| crystal | symmetry | case | functional | remark | result | observed |
|---|---|---|---|---|---|---|
| V5Co | Cmmm | (001)-plane biaxial strain: -0.75% | PET-OMat-S (machine-learned potential) | - | strain-induced change in total energy 1.061 meV atom⁻¹; avg. in-plane stress (+ = tension) -1.787 GPa | - |
| KPbCoH6 | Cm | - | LDA | doubtful | hole effective mass mh* harmonically averaged over directions 1.731 m_e | - |
| MgAl2O4 spinel | - | uniaxial [111] strain of +0.75% | r2SCAN-L | - | spectral reflectance at 589 nm 6.994 %; 589 nm refractive index 1.719; extinction coefficient κ (λ = 589 nm) 0.000; 193 nm refractive index 1.965; extinction coefficient κ (λ = 193 nm) 0.167 | unstrained MgAl2O4 (spinel, Fd-3m): refractive index = 1.719 (ceramic, at 546 nm) |
| ZrNi2Si5 | I4/mmm | - | r2SCAN | - | formation energy per atom -0.16 eV/atom | - |
| W3MoSe4Te4 | Cm | uniaxial [100] strain of -1% | rev-vdW-DF2 | - | average volume per atom 23.1 Å³ per atom | - |
| Mg2GePbP4 | I-4 | - | SevenNet-0 (machine-learned potential) | - | isotropic shear modulus μ (Hill approximation) 15.83 GPa; Young's modulus E in the Hill approximation 42.94 GPa; elastic constant C11 65.49 GPa; elastic constant C12 44.52 GPa; elastic constant C13 41.71 GPa; elastic constant C33 62.60 GPa | - |
| NbPt3 | Pm-3m | - | r2SCAN | - | a 3.974 Å; mass per unit volume 17.95 g/cm3; mean nearest-neighbor separation 2.810 Å; shortest bond length from Nb to its first coordination sphere 2.810 Å; distance from niobium to the furthest atom in its first coordination sphere 2.810 Å | - |
| HfSnPt2S8 | P2/m | (001)-plane biaxial strain: -1% | r2SCAN | doubtful: the gap is so narrow that the bands may be crossed or inverted | calculated E_gap 0.13 eV | - |
| ScPt5In2 | I4/mmm | (001)-plane biaxial strain: -1.5% | r2SCAN-L | - | DOS within ~0.2 eV of EF 0.293 states/eV per atom | - |
| GaAl2As3 | P3m1 | - | HSE06 | - | calculated direct gap Eg,dir 2.050 eV; hole effective mass mh* harmonically averaged over directions 0.229 m_e | - |
| zinc-blende CuI | - | - | PBEsol | - | ν_VRH 0.353; polycrystalline longitudinal elastic wave velocity vl 3.422 km/s; S-wave velocity of the polycrystalline material 1.630 km/s; Debye temperature derived from elastic moduli 182.7 K | longitudinal speed of sound = 2.797 km/s (zincblende, single crystal, 300 K, Hill average of single-crystal constants, ultrasonic pulse), Debye temperature = 180 K |
| Ag5Al | Cmmm | - | HSE06 | - | DOS within ~0.2 eV of EF 0.252 states/eV per atom | - |
| Ti2Se | P63/mmc | - | r2SCAN | - | elastic constant C33 263.1 GPa; elastic constant C44 92.70 GPa; ν_VRH 0.263; polycrystalline longitudinal elastic wave velocity vl 6.127 km/s; S-wave velocity of the polycrystalline material 3.477 km/s; Debye temperature derived from elastic moduli 442.9 K | - |
| C5FeSe5 | C2/c | - | r2SCAN+rVV10 | - | average first-shell bond length around the Se site 1.685 Å | - |
| RuAgCo | P3m1 | - | r2SCAN | - | DOS within ~0.2 eV of EF 0.749 states/eV per atom; spin polarisation in the vicinity of the Fermi level -15.61 %; largest atomic spin magnetic moment 2.049 μB | - |
| VTi2Si3C6 | P3m1 | - | HSE06 | doubtful: it includes the strain energy of another functional's geometry | formation energy per atom -0.09 eV/atom | - |
| TaNb2MoC4 | P-1 | ordered, space group P-1 | r2SCAN | - | mass per unit volume 9.612 g/cm3; mean nearest-neighbor separation 2.179 Å; a 5.444 Å; b-axis lattice constant 6.282 Å; lattice parameter c 6.299 Å | - |
| Fe3Mn2Pt4Ni3 | P2/m | - | HSE06 | not the ground state | net spin moment 1.85 μ_B/atom | - |
| orthorhombic PbO | - | +3.6% biaxial strain in (100), no Poisson relaxation | revTPSS | - | average electron effective mass 0.36 m_e | - |
| MgPb3TeS2Se | P1 | at 1.5 gigapascals | r2SCAN | - | average volume per atom 26.6 Å³ per atom | - |
| LiAgC2 | P-6m2 | - | PBEsol+D3(BJ) | - | elastic constant C33 487.8 GPa; elastic constant C44 1.96 GPa; ν_VRH 0.322 | - |
| B2 PdCu | Pm-3m | - | mBEEF | - | mean Fermi velocity ⟨vF⟩ 3.084 10⁵ m/s | - |
| In3Al3P4As2 | P3m1 | +3% biaxial strain in (0001), no Poisson relaxation | PBEsol | - | hole effective mass mh* harmonically averaged over directions 0.194 m_e; strain-induced change in total energy 20.88 meV atom⁻¹; avg. in-plane stress (+ = tension) 4.572 GPa | - |
| PdNi2Si2 | I4/mmm | - | PBEsol+SOC | - | DOS within ~0.2 eV of EF 0.602 states/eV per atom | - |
| PbHg2Te3 | P-3m1 | - | PBEsol | - | DOS within ~0.2 eV of EF 0.358 states/eV per atom | - |
| SeS | P1 | (001)-plane biaxial strain: +3% | HSE06+D3 | - | calculated direct gap Eg,dir 3.175 eV; strain-induced change in total energy 1.531 meV atom⁻¹; avg. in-plane stress (+ = tension) 0.299 GPa | - |
| LiHfRhGe | F-43m | - | HSE06 | - | bulk modulus B0 157 GPa | - |
| Sn4PbSi3 | Amm2 | - | GFN1-xTB (tight binding) | - | lowest q = 0 optical phonon frequency ν_opt (minus sign if imaginary) -32.52 cm-1 | - |
| Sc6SnGeS4 | C2/m | uniaxial [010] strain of -1% | PBEsol | - | DOS within ~0.4 eV of EF 0.575 states/eV per atom; strain-induced change in total energy 0.415 meV atom⁻¹; σ (uniaxial, tension positive) -0.344 GPa | - |
| LaFeSe3 | Pnma | no spin | BEEF-vdW | doubtful: it includes the strain energy of another functional's geometry | E − EFM (reference started ferromagnetic) 570.3 meV per Fe atom | - |
| ordered Ba0.8Ca0.2O | I4/m | - | BLYP | - | hole effective mass mh* harmonically averaged over directions 0.982 m_e | - |
| Cu2HgSiSSe3 | Cm | - | PET-MAD-S 1.6 (machine-learned potential) | - | isotropic shear modulus μ (Hill approximation) 25.55 GPa; Young's modulus E in the Hill approximation 67.65 GPa; ν_VRH 0.324; polycrystalline longitudinal elastic wave velocity vl 4.051 km/s; S-wave velocity of the polycrystalline material 2.067 km/s; Debye temperature derived from elastic moduli 247.3 K | - |